DFT results

Pd2Au (I4/mmm, No. 139) by DFT (r2SCAN) => imaginary part of the interband dielectric function at 0.5 eV 77, imaginary part of the interband dielectric function at 0.75 eV 53, imaginary part of the interband dielectric function at 1 eV 40, imaginary part of the interband dielectric function at 1.25 eV 31, imaginary part of the interband dielectric function at 1.5 eV 24, imaginary part of the interband dielectric function at 2 eV 17
Pt4CuZn5 (P4/mmm, No. 123) by DFT (r2SCAN) => imaginary part of the interband dielectric function at 0.5 eV 58, imaginary part of the interband dielectric function at 0.75 eV 30, imaginary part of the interband dielectric function at 1 eV 25, imaginary part of the interband dielectric function at 1.25 eV 20, imaginary part of the interband dielectric function at 1.5 eV 16, imaginary part of the interband dielectric function at 2 eV 13
SrCaCuAs2 (Cmc21, No. 36) by DFT (r2SCAN) => imaginary part of the interband dielectric function at 3 eV 8.5, imaginary part of the interband dielectric function at 5 eV 6.6
Zr3Co2RuGa3 (P-62m, No. 189) by DFT (r2SCAN) => imaginary part of the interband dielectric function at 0.5 eV 62, imaginary part of the interband dielectric function at 0.75 eV 32, imaginary part of the interband dielectric function at 1 eV 20, imaginary part of the interband dielectric function at 1.25 eV 21, imaginary part of the interband dielectric function at 1.5 eV 19, imaginary part of the interband dielectric function at 2 eV 25
Y2Zn6Ge3 (P-62m, No. 189) by DFT (r2SCAN) => imaginary part of the interband dielectric function at 0.5 eV 6.0, imaginary part of the interband dielectric function at 0.75 eV 9.7, imaginary part of the interband dielectric function at 1 eV 23, imaginary part of the interband dielectric function at 1.25 eV 22, imaginary part of the interband dielectric function at 1.5 eV 25, imaginary part of the interband dielectric function at 2 eV 39
AgMg3S4 (Pm-3m, No. 221) by DFT (r2SCAN) => imaginary part of the interband dielectric function at 3 eV 0.32, imaginary part of the interband dielectric function at 5 eV 2.3
BaAg10Zn2 (Fmmm, No. 69) by DFT (r2SCAN) => imaginary part of the interband dielectric function at 0.5 eV 107, imaginary part of the interband dielectric function at 0.75 eV 64, imaginary part of the interband dielectric function at 1 eV 51, imaginary part of the interband dielectric function at 1.25 eV 40, imaginary part of the interband dielectric function at 1.5 eV 24, imaginary part of the interband dielectric function at 2 eV 9.2
Ca2CuIn3 (Pmm2, No. 25) by DFT (r2SCAN) => imaginary part of the interband dielectric function at 0.5 eV 24, imaginary part of the interband dielectric function at 0.75 eV 21, imaginary part of the interband dielectric function at 1 eV 13, imaginary part of the interband dielectric function at 1.25 eV 12, imaginary part of the interband dielectric function at 1.5 eV 23, imaginary part of the interband dielectric function at 2 eV 19